Crystal & Symmetry & Case & Theory & Remark & Result \\
\hline
gaseous SiCl3(OCH2CF3) & - & name: trichloro(2,2,2-trifluoroethoxy)silane & ωB97X-D3(BJ) & - & Hirshfeld partial charge on silicon 0.41 e; lowest Cl Hirshfeld atomic charge -0.09 e; most positive Hirshfeld charge on a single Cl atom -0.07 e; Hirshfeld charge on the 2,2,2-trifluoroethoxo ligand -0.16 e \\
a-Si3N4 surface bearing 4.3 NH2 groups and 4.3 NH groups per nm² & - & reaction N-H* + Ru(EtCp)2 → N-Ru(EtCp)* + EtCpH (Ru(EtCp)2 = bis(ethylcyclopentadienyl)ruthenium) at a full inhibitor layer of CF3COOH (bound by CF3COOH + NH2* → C2O2F3* + NH3; 3.4 per nm²), surface cell area 1.16 nm² & HSE06-D3(BJ)//r2SCAN+rVV10 & not checked against measurements; its edge-sharing tetrahedra may be unusually reactive; one patch of a glass that a learned potential made; the slab has a lower form & transition-state energy relative to the separated reactants 3.86 eV; barrier height measured from the adsorbed state 4.44 eV; change in transition-state energy due to the inhibitor (inhibited − uninhibited, most favorable site on each) 2.18 eV; energy change of reaction from isolated reactants to adsorbed products 2.64 eV; overall reaction energy, separated reactants to separated products 2.98 eV \\
bixbyite In2O3 & Ia-3 & S on O's site, charge +2, atom: In with 5 O at 2.07 to 2.66 Å and 1 S at 2.37 Å, 2.4 Å from the defect & r²SCAN & - & QTAIM atomic charge of In in the ground state 1.79 e; change in In Bader charge relative to the perfect crystal -0.14 e \\
rutile TiO2 & - & (111)-oriented film with 50% of the coherent strain on IrO2, C2/m symmetry, axes of the ideal rutile cell, a ≤ b, monodomain at 0 K and fixed strain & r2SCAN+rVV10 with PBEsol's Born charges and ε∞ & this method missed its lab check; its symmetry isn't settled; undoped rutile TiO2 comes out much too soft & lowest principal static dielectric constant 122; intermediate principal value of the static permittivity tensor 220; maximum principal static relative permittivity 418 \\
Y-doped wurtzite Al0.67Sc0.33N with Y on 8.33% of cation sites & - & (0001)-oriented film at 0% biaxial strain, single Al28Sc16Y4N48 special quasirandom structure, monodomain & r2SCAN+rVV10 & - & clamped-ion contribution to the piezoelectric constant e33 -0.49 C/m2; internal-strain part of the piezoelectric stress constant e33 3.09 C/m2; frozen-ion elastic constant C33 345 GPa \\
zircon-type hafnium orthosilicate & - & defect pair of the oxygen vacancy and the oxygen vacancy, charge +1, spin 1/2, about C2v symmetry, nucleus: O with 1 Si at 1.66 Å and 2 Hf at 2.13 to 2.28 Å, 1.66 Å from the atom with the most spin, mean of 2 alike & HSE & - & ¹⁷O Fermi contact term -3.04 MHz; electron–nuclear dipolar coupling constant T for ¹⁷O (A∥ = A_iso + 2T) -5.28 MHz; ¹⁷O CQ -2.77 MHz; η_EFG 0.46; net spin within the atom's Voronoi cell 0.032 electrons; atomic s spin population ρs (PAW sphere) 0.001 electrons \\
the gas-phase ion-pair formation e⁻ + Ga(CH2SiMe3)Cl2 → Ga(CH2SiMe3)Cl⁺ + Cl⁻ + e⁻ & - & - & PBE0-D3(BJ)//ωB97X-D3(BJ) & not checked against measurements & 0 K thermochemical limit for the reaction 7.37 eV \\
process CHF2CF2(g) + e⁻ → C2HF3(g) + F⁺(g) + 2e⁻ & - & parent molecule: 1,1,2,2-tetrafluoroethyl radical & PBE0-D3(BJ)//ωB97X-D3(BJ) & not checked against measurements & 0 K thermochemical limit for the reaction 20.04 eV \\
cubic gallium(III) nitride & F-43m & inclusion of four hexagonally stacked layers on (111), both boundaries taken together, periodic images 49 Å apart & TASK on r2SCAN geometries & not checked against measurements; a shift away from the gap comes only from the repetition & computed bandgap narrowing 0.083 eV; ΔEv relative to the perfect crystal 0.090 eV; conduction band offset relative to the perfect crystal (positive upward) 0.006 eV \\
nitrogen substituted on the oxygen site at the 180° domain wall on (010) in ferroelectric Pca2_1 Hf0.5Zr0.5O2 & - & tetragonal displacement pattern kept, polar layers unshifted, cations ordered on alternate (001) planes, -1 charge state, defect at (x, y, z) = (0.25, 0.75, 0.25) of the nonpolar parent cell, 3-fold O site, areal defect density 1/(53 Å²) on the wall & PBEsol on r2SCAN+rVV10 geometries & not checked against measurements; the wall slides freely from some places; the wall is held partway through a step, so it depends on the defects' spacing; uncorrected for its images' field, which can attract the wall & defect–domain-wall binding energy (positive = attractive) 0.272 eV \\
gaseous Ta(OEt)2⁻ & - & anion of: diethoxotantalum & ωB97M-V//ωB97X-D3(BJ) & a ground state's spin is unsure & 2S+1 (ground state) 3 \\
V_Si near the fully strained Si0.75Ge0.25/Si(001) heterointerface & - & in Si0.75Ge0.25, 3.4 Å from interface 1, bonded to 4 Si atoms & HSE & one site in one model; a nearby site is lower; a lower state of another sort isn't counted; this method missed its lab check & effective correlation energy U_eff at charge state +1 0.05 eV; effective correlation energy U_eff at charge state 0 0.82 eV; effective correlation energy U_eff at charge state -1 -0.47 eV \\
monoclinic hafnium dioxide & - & iridium replacing hafnium, spin magnetic moments of 0 and 1 μB in charge states -5 and -6, respectively, metastable in charge state -5 & DD-r2SCAN & the same atoms are lower as another defect; an unsure charge correction; such values missed their lab check & vertical photoionization energy for electron emission from charge state -6 2.01 eV \\
the coincidence interface of Al3Sc(111) with two sheets of graphene & - & matched at 3:16 surface cells, rotated by 30°, graphene strained by 1.8% and 1.8% & RPBE+D4 & the same calculation in r2SCAN missed its lab check; an idealized interface & W_adh 0.31 J m⁻² \\
an O vacancy near the interface of amorphous SiO2 on amorphous InGaZnO4 (model 2) & - & 1.2 Å into the amorphous InGaZnO4 from interface 1, total charge 0, reaction: the O vacancy + H2 → 2 H on its cations & r2SCAN + harmonic transition-state theory & one path at one site in one model; the products have a lower arrangement; only H's modes are counted, with one too many at the saddle; no tunnelling; not checked against measurements & KIE (kH/kD) of the reverse reaction at 125 °C 1.4; KIE (kH/kD) of the reverse reaction at 400 °C 1.2 \\
a-In–Ga–Zn–O with cation ratio In:Ga:Zn = 1:3:2 & - & Ga atom (bonded to 5 O; to 4 O without the defect; 3.20 Å from the defect) at an O vacancy (charge +2; the missing O was bonded to 1 In and 2 Ga; nearest metals Ga at 2.3 Å, In at 2.3 Å, Ga at 2.8 Å, Ga at 3.2 Å and Ga at 3.2 Å) & r²SCAN & not checked against measurements; a learned potential made the glass; without the cell's charged background, about 0.2 eV higher per unit of positive charge; with the core hole its sign may differ & Ga 1s XPS binding energy shift (initial-state approximation) referenced to the mean of all Ga sites in the defect-free film 0.18 eV; initial-state chemical shift of the Ga 1s XPS binding energy from the same atom's defect-free value 0.18 eV \\